First-principles data

- Ag₅Ba₄Rh₂ (P2/m): r²SCAN interband part of Im ε(ω) at a photon energy of 3 eV 9.3, interband part of Im ε(ω) at a photon energy of 5 eV 3.7
- BMoW (Fmmm): r²SCAN interband part of Im ε(ω) at a photon energy of 0.5 eV 63, interband part of Im ε(ω) at a photon energy of 0.75 eV 33, interband part of Im ε(ω) at a photon energy of 1 eV 22, interband part of Im ε(ω) at a photon energy of 1.25 eV 24, interband part of Im ε(ω) at a photon energy of 1.5 eV 25, interband part of Im ε(ω) at a photon energy of 2 eV 23